DFT results

Q: What does LDA (VWN) give for tetragonal RuCoAl$_{2}$ intermetallic (P4/mmm)?
A: The average DOS within approximately ±0.4 eV of the Fermi level is 0.713 states/eV per atom.

Task: estimate the rSCAN result for rhombohedral Ag$_{6}$AsPS$_{6}$ (R3).
Answer: computed E$_{gap}$ 1.38 eV

Task: estimate the r²SCAN+rVV10 result for an Ir$_{Co}$ center in monoclinic CaCoGa$_{4}$ intermetallic (P2$_{1}$/m) (1-in-4 replacement).
Answer: average DOS within approximately ±0.4 eV of the Fermi level 0.461 states/eV per atom

Task: estimate the vdW-DF-cx result for a neutral Mn vacancy in CrMn2Ga (Fm-3m) (32-atom cell) (remark: doubtful).
Answer: average DOS within approximately ±0.4 eV of the Fermi level 0.901 states/eV per atom and DOS spin polarization near E$_{F}$ -55.53 %

Q: What does PBEsol give for orthorhombic ScAgSnS$_{4}$ (scandium silver tin sulfide) (Imma)?
A: The computed electronic gap between occupied and empty levels is 0.027 eV.

Q: What does PBEsol give for the (11-20) surface of CoPtNi5 (R3m) (6.4 Å film)?
A: The average nearest-neighbor distance is 2.370 Å, the distance between the top and bottom atomic planes of the slab is 5.453 Å and the shortest interatomic contact is 2.290 Å.

Q: What does EAM (force field) give for the (110) surface plane of tetragonal FeCo$_{2}$Al$_{3}$ intermetallic (P4/mmm) (8.0 Å thick film)?
A: The surface energy is 1.17 J m⁻².

Task: estimate the HSE06+D3(BJ) result for tetragonal V$_{3}$Te$_{2}$ (vanadium telluride) (I4/mmm).
Answer: computed E$_{gap}$ 0.00 eV

Q: What does HSE12s give for Ba2Pt4Ga3Sb (C222)?
A: The average DOS within approximately ±0.4 eV of the Fermi level is 0.320 states/eV per atom.

Q: What does HSE06 give for the (001) surface plane of monoclinic Zn$_{2}$SiF$_{8}$ (C2/m) (8.5 Å thick film)?
A: The average nearest-neighbor distance is 1.783 Å, the distance between the top and bottom atomic planes of the slab is 6.758 Å and the shortest interatomic contact is 1.684 Å.

Q: What does HSE06 give for the (11$\bar{2}$0) surface plane of rhombohedral ordered Ga$_{0.5}$Al$_{0.5}$As$_{0.5}$Sb$_{0.5}$ (R3m) (4.2 Å thick film)?
A: The computed lowest direct band-gap energy E$_{dir}$ is 2.254 eV.

Q: What does r2SCAN give for the (100) surface plane of monoclinic TiNb$_{4}$ intermetallic (C2/m) (13.4 Å thick film)?
A: The average DOS within approximately ±0.2 eV of the Fermi level is 1.272 states/eV per atom.